reaction HfCl4(OH2)(g) + e⁻ → HfCl3(OH2)⁺(g) + Cl(g) + 2e⁻
functional: CCSD(T)//ωB97X-D3(BJ)
remark: not checked against measurements
thermodynamic threshold (T = 0 K): 11.23 eV

TiI4/Al3Ti(110) (Al-terminated, Al precoverage 17.1 nm⁻²), slab area 1.4 × 10⁻¹⁴ cm² per cell
functional: optB88-vdW//rev-vdW-DF2
remark: the same calculation in rev-vdW-DF2 missed its lab check on clean surfaces; an adsorbed state may be short-lived; it may split as it lands
chemisorption or physisorption energy (negative if bound): -1.75 eV
change in adsorption energy relative to the clean surface (positive = weaker binding): 0.67 eV

otherwise clean InP(111)A-2×2, reaction AsH2C(CH3)3(g) + Cl* → AsHC(CH3)3* + HCl(g) (exchange with a surface group; the molecule's H atom bonds to the surface group's Cl atom, and the rest of the molecule stays on the surface) at a surface In atom, H on an adjacent P, 1.80 nm² surface cell
functional: RPBE//r2SCAN+rVV10
remark: not checked against measurements
adsorption energy before reaction, E(adsorbed) − E(separated): -0.08 eV
reaction energy after desorption of the gaseous product, relative to the separated reactants: 1.04 eV
energy change from separated reactants to products still adsorbed on the surface: 1.17 eV
energy of desorption of the gaseous product: -0.13 eV

hydroxylated (001) face of anatase-phase TiO2 bearing 4.7 terminal OH groups per square nanometer, N atom (in C6H18N3Zr; bonded to 2 C and Zr) of the adsorbed product of the step O-H* + Zr(NMe2)4 → O-Zr(NMe2)3* + HNMe2, θ = 0.78 nm⁻²
functional: r2SCAN ΔSCF on r2SCAN+rVV10 geometries
remark: its lab check passed, but had no case like this; the real surface's full reconstruction is left out; the product may have lower forms
binding energy E_b of the nitrogen 1s level with respect to the vacuum level of the surface without adsorbates (calibrated to one measured line): 403.01 eV

amorphous phase of In-Ga-Zn-O with 1:4:1 cation stoichiometry, O atom (bonded to 1 In, 1 Ga and 1 Zn at 1.82 to 2.10 Å), defect-free, melt-quenched sample 7
functional: HSE06 on r2SCAN geometries
remark: such values missed their lab check; a learned potential made the glass
¹⁷O C_Q: 5.98 MHz

amorphous phase of In-Ga-Zn-O with 1:3:2 cation stoichiometry, Ga atom (neighbours O at 1.82, 1.83, 1.85 and 1.89 Å; nearest metal In at 3.01 Å; 4.78 Å from the defect) at an O vacancy holding one H (charge 0; as H on metal; the missing O was bonded to 1 In and 2 Ga; nearest metals Ga at 1.8 Å, Ga at 2.0 Å, In at 2.4 Å, Zn at 3.3 Å and In at 3.6 Å)
functional: DFT (r2SCAN)
remark: a learned potential made the glass; this form is never the stable one in HSE06
site-projected s spin magnetisation (PAW sphere): 0.002 electrons
l = 1 projected spin population in the atom's PAW augmentation sphere: 0.000 electrons
l = 2 spin population in the atom's PAW augmentation sphere: 0.002 electrons

amorphous ternary oxide containing indium and gallium in a mole ratio of 1 to 2, O atom (bonded to 1 In and 2 Ga at 1.82 to 2.14 Å), defect-free, melt-quenched sample 6
functional: DFT (r2SCAN)
remark: such values missed their lab check; a learned potential made the glass
¹⁷O C_Q: 4.28 MHz
EFG tensor asymmetry: 0.47

Cu(dmap)2 adsorbed on Al-terminated θ-CuAl2(001) precovered with 10.9 O per nm², 1.83 nm² cell, dmap: 1-dimethylamino-2-propoxide
functional: optB88-vdW//rev-vdW-DF2
remark: the same calculation in rev-vdW-DF2 missed its lab check on clean surfaces; the surface itself rearranges; the layer rearranges into a higher form than its reference, and a lower one may exist; an adsorbed state may be short-lived; it may split as it lands; the layer has a lower arrangement that the search missed
chemisorption or physisorption energy (negative if bound): -4.43 eV

monoclinic hafnium dioxide, Mg-Y pair (Mg(Hf)–Y(Hf)), charge state -1
functional: DFT (r2SCAN)
Bader partial charge q on one hafnium atom lying 4.7 Å from the defect center: 2.65 e

clean alpha-Al2O3 (1-102), ordered monolayer of the carboxylic acid C19H38O2 (R-COOH → RCOO* + H*, R = octadecyl, H* on a surface anion)
functional: r2SCAN+rVV10 on rev-vdW-DF2 geometries
remark: this kind of calculation missed its lab check
surface coverage giving the lowest energy per molecule, out of 2.74 and 4.11: 4.11 molecules/nm²

NO/NiSi2(111) (Si-terminated, Si precoverage 15.6 nm⁻²), slab area 1.15 × 10⁻¹⁴ cm² per cell
functional: rev-vdW-DF2
remark: this method missed its lab check on clean surfaces; the surface itself rearranges
chemisorption or physisorption energy (negative if bound): -1.66 eV
change in adsorption energy relative to the clean surface (positive = weaker binding): -0.03 eV

amorphous In-Ga-Zn oxide (In:Ga:Zn = 2:3:1), Zn atom (bonded to 4 O; 2.87 Å from the defect) at interstitial H (charge -1; as H on metal; nearest metals Ga at 1.7 Å, In at 2.2 Å, Ga at 2.8 Å, Zn at 2.9 Å and In at 3.0 Å)
functional: LAK on r2SCAN geometries
remark: such values missed their lab check; a learned potential made the glass; usually not the lowest form at this charge; includes a lasting rearrangement of the glass
⁶⁷Zn quadrupolar coupling constant C_Q: 17.9 MHz

4H-silicon carbide, N-N pair (N(C)–N(i)), at a cubic (k) C lattice site, total spin moment 0 μB in the +2 charge state and 1 μB in the +1 charge state
functional: hybrid DFT (HSE06)
remark: the pair isn't bound at some charges; such energies were too low in their lab check
classical (Franck-Condon) emission energy for radiative electron capture at charge +2: 2.18 eV
vertical photoionization energy for hole emission from charge state +2: 0.96 eV

hydroxylated (101) face of α-cristobalite SiO2 with 4.9 OH nm⁻² present as single silanols, band of the bend of OH bonded to Hf (mixed with the Hf-O stretch of OH bonded to Hf; torsion of OH bonded to Si; the lower in wavenumber of 2 such; one mode per cell) at the reacting site before the step O-HfCl(OH)2* + H2O → O-Hf(OH)3* + HCl (earlier: HfCl4 binds at O-H and loses Cl as HCl, then H2O replaces the grafted group's Cl with OH, releasing HCl (twice)), computational cell 1.6 nm² in area
functional: r2SCAN+rVV10
remark: such values missed their lab check in r2SCAN+rVV10
harmonic vibrational frequency: 512 cm-1
harmonic frequency ω of the deuterated analog (D for H): 400 cm-1

Al(N(CH3)2)3Cl* → Al(N(CH3)2)2Cl* + N(CH3)2* on the Al/Ru-terminated RuAl(110) surface
functional: optB88-vdW//rev-vdW-DF2
remark: this method puts whole depositions too far uphill
reaction energy at infinite separation of the adsorbed species: -0.39 eV

A-type lanthanum(III) oxide, Al-Zr pair (Al(La)–Zr(La)), charge 0, spin 1/2, about Cs symmetry, nucleus: O with 1 Al at 1.84 Å, 1 Zr at 2.20 Å and 2 La at 2.49 Å, 2.2 Å from the atom with the most spin
functional: hybrid DFT (HSE06)
remark: this charge is never the stable one
¹⁷O Fermi contact term: -8.27 MHz
axial component of the ¹⁷O hyperfine tensor, (A∥ − A_iso)/2: -1.23 MHz
¹⁷O nuclear quadrupole coupling e²Qq/h: -0.99 MHz
asymmetry parameter of the electric-field-gradient (EFG) tensor: 0.52
atomic spin population (Voronoi partitioning): 0.020 electrons
l = 0 projected spin population in the atom's PAW sphere: 0.001 electrons

reaction Co(iPr-amd)2* → Co(CH3CH(CH3)NC(CH2)NCH(CH3)CH3)(iPr-amd)* + H* on Si-terminated CoSi2(111) precovered with 6.1 Co per nm², 1.49 nm² cell, iPr-amd: N,N'-diisopropylacetamidinate
functional: harmonic transition-state theory on optB88-vdW//rev-vdW-DF2
remark: the same calculation in rev-vdW-DF2 missed its lab check on clean surfaces' barriers; the program warned about an electronic state; may be too fast, as any rise to the separated fragments isn't counted
log10 of the rate constant of the forward reaction in s⁻¹ at 200 °C: 2.4
log10 of the rate constant of the forward reaction in s⁻¹ at 300 °C: 4.0
log10 of the rate constant of the forward reaction in s⁻¹ at 400 °C: 5.2
log10 of the reaction probability per gas-surface collision at 300 °C: 0.0

cubic strontium titanium oxide, Sc-for-Ti substitution (Sc(Ti))
functional: DFT (r2SCAN)
QTAIM charge of the Sc atom with the defect in the +1 charge state: 2.06 e
QTAIM charge of the Sc atom with the defect in the -1 charge state: 2.06 e

β-Si3N4(0001) with surface densities of 6.0 nm⁻² for NH2 and 6.0 nm⁻² for NH, band of the rock of NH2 bonded to Si (the higher in wavenumber of 2 such; 4 modes per cell) at the reacting site after the step N-MoF5* + N2H4 → N-MoF4(NHNH2)* + HF (earlier: MoF6 binds at N-H and loses F as HF; one surface proton had also moved), computational cell 1.5 nm² in area
functional: rev-vdW-DF2
remark: such values missed their lab check in r2SCAN+rVV10; the product may have lower forms
harmonic freq. (intensity-weighted avg.): 891 cm-1

zirconium orthosilicate (space group No. 141), Al-vacancy pair (Al(Si)–v(O)), charge 0, spin 1/2, about Cs symmetry, nucleus: Zr with 8 O at 2.12 to 2.28 Å, 3.63 Å from the atom with the most spin
functional: DD-PBE0 on HSE06 geometries
⁹¹Zr nuclear quadrupole coupling constant (NQCC): -25.5 MHz
atomic spin population (Voronoi partitioning): 0.007 electrons

interstitial oxygen close to the interface between Al2SiO5 and GaN(0001), 0.0 Å into the amorphous Al2SiO5 from interface 2, the N face, (000-1), of GaN against Al2SiO5, bonded to 1 Al + 3 Ga at charge +2, bonded to 1 Ga + 2 Si at charge -2
functional: hybrid DFT (HSE06)
remark: one site in one model; includes a wider rearrangement of the stack; the defect moves or rebonds away from this site; its depth differs with its charge; this method missed its lab check
effective correlation energy U (negative for negative-U behavior), charge state +1: -2.59 eV

aqueous [VCl5(H2O)], octahedral, singlet
functional: B3LYP-D4/C-PCM with no outer waters
largest harmonic vibrational wave number ν̃: 3794 cm-1

perovskite cell of 8 BaTiO3 units with co-substitution of 6 Ba by La and 6 Ti by Al, one quasi-random cell, stress-free, space group Ama2, pseudocubic axes a ≤ b ≤ c
functional: DFT (LDA)
remark: not checked against measurements
a-axis length: 3.793 Å
lattice parameter b: 3.804 Å
c lattice parameter: 3.804 Å
formula-unit volume: 54.88 Å^3
average bond angle at anions shared by neighboring octahedra: 171.1 °
largest absolute difference between a cell angle and 90°: 0.1 °

gas-phase protolysis ScCp2Cl + HI → ScCpClI + CpH
functional: ωB97X-D3(BJ)
Δ_rS(298 K, 1 bar): 39.1 J/(mol K)
change in zero-point energy on reaction: 9.4 kJ mol⁻¹